DFT-PBE predicts that orthorhombic GaIn4As5 (space group Imm2) (remark: doubtful) has an elastic Debye temperature of 245.4 K.
SevenNet-0 (machine-learned potential) predicts that the (110) surface of AlSb (space group F-43m) (11.0 Å film) has a surface energy of 0.5 J/m2.
DFT (LDA) predicts that a Zn-on-Ga substitution (Zn_Ga) (next to 3 N) in trigonal Ga6N3AsP2 (space group P31m) (5.56% Zn doping) has a density of states within about 0.4 eV of the Fermi level of 0.106 states/eV per atom.
PET-OMAD-S+D3(BJ) (machine-learned potential) predicts that rhombohedral GaInSe2 (space group R3m) (remark: without LO-TO splitting) has a highest zone-center phonon frequency of 269 cm-1.
DFT (LDA) gives TiN a lattice constant a of 4.174 Å. Experimentally, it has a = 4.242 Å (cubic).
DFT-PBEsol predicts that a (010) film of CdAs (about 8 Å thick, with Sb for the outermost As) has an electron affinity of 3.9 eV.
DFT-PBEsol predicts that orthorhombic HgPb3SeTe3 (space group Amm2) has a lattice constant a of 4.530 Å, a lattice constant b of 12.12 Å, a lattice constant c of 9.266 Å, a density of 8.382 g/cm³, a mean distance to the nearest neighbour of 2.900 Å and a mean distance from Hg to its 4 nearest neighbours of 2.894 Å.
DFT-PBE gives a nanosheet of orthorhombic BN (space group Fmm2) (4 ML) an ionization energy of 5.7 eV.
MACE-MPA-0 (machine-learned potential) predicts that the (100) surface of Zn3SeTe2 (space group Imm2) (8.4 Å film) has a surface energy of 0.2 J/m2.
DFT-PBEsol gives Hg3PbS4 (space group Pm-3m) a formation energy of -0.2 eV/atom.
DFT-PBE gives GeSc2Se3S (space group Imm2) a volume of 23 Å³/atom.
PET-OMat-S+D3(BJ) (machine-learned potential) predicts that a S-on-Se substitution (S_Se) (site 1 of 4) in monoclinic BiSbSe2Te (space group Cm) (on 1 of 12 sublattice sites) has a substitution energy of 0.0 eV.
PET-OMat-S (machine-learned potential) gives a neutral Ge antisite on the Si site (Ge_Si) in tetragonal MoGeSi (space group I4mm) (27-atom supercell, referenced to the pure elements) a formation energy of 0.5 eV.
PBE+D3(BJ) predicts that a sheet of Hf3TiS8 (space group P2/m) (2 layers) has a mean distance to the nearest neighbour of 2.493 Å, a height between the outermost atoms of 8.732 Å and a mean spacing of the layers of 5.739 Å.
DFT-PBEsol gives YAlO3 (space group R-3c) a static dielectric constant of 56. Experimentally, YAlO3 (Pnma) has a static permittivity of 16 (300 K, at 10 GHz).
DFT-PBEsol predicts that a Ge-on-Ga substitution (Ge_Ga) in trigonal Ga2InScO6 (space group P-3m1) (on 1 of 6 sublattice sites) has a lattice constant a of 3.330 Å, a lattice constant c of 11.87 Å, a mean distance from the doped site to its 5 nearest neighbours of 1.874 Å and a change in volume per atom of 1.014 %.
PW91 gives orthorhombic SnNiCuAg (space group Pmm2) a density of states within about 0.4 eV of the Fermi level of 0.434 states/eV per atom.
PBE+D3(BJ) gives monoclinic TiZrSe4 (space group P2/m) ((100) biaxial strain, ε∥ = -1.5%) a lattice constant a of 5.972 Å, a lattice constant b of 3.559 Å and a lattice constant c of 6.171 Å.
DFT-PBEsol gives Al3Co (space group Pm-3m) a density of states within about 0.4 eV of the Fermi level of 0.400 states/eV per atom, a shear modulus (Hill average) of 67.87 GPa, a Young's modulus (Hill average) of 174.5 GPa, an energy of mixing from Al and Co in the Fm-3m structure of -216.6 meV/atom, a Poisson's ratio (Hill average) of 0.286 and a longitudinal speed of sound in a polycrystal of 7.215 km/s.
DFT (r2SCAN) predicts that the orthorhombic TiHf2C3(010) surface (space group Immm) (t_film = 4.5 Å) (remark: doubtful: the k-mesh, or the interpolation on it, may be too coarse) has a density of states within about 0.2 eV of the Fermi level of 0.104 states/eV per atom.
MACE-MPA-0 (machine-learned potential) gives orthorhombic Ni2MnCo3Fe2 (space group Pmmm) a volume of 11 Å³/atom.
HSE06@PBE gives GaAl2P3 (space group Imm2) a calculated band gap of 2.3 eV.
RPBE predicts that a neutral S vacancy (V_S) (site 6 of 8) in trigonal MoWZr2S8 (space group P3m1) (supercell size: 36 atoms) has a density of states within about 0.4 eV of the Fermi level of 0.283 states/eV per atom.
r²SCAN+rVV10 predicts that a neutral Ta vacancy (V_Ta) in cubic IrNbTa2 (space group Fm-3m) (32-atom supercell, referenced to the pure elements) (remark: doubtful: it includes the strain energy of another functional's geometry) has a formation energy of 3.7 eV.